Simulation summary

PBE0 run on Ca3 Mg1 Se4 in Pm-3m (remark: doubtful: it includes the strain energy of another functional's geometry) finished: energy of mixing from MgSe and CaSe in the Fm-3m structure = 47.57 meV/atom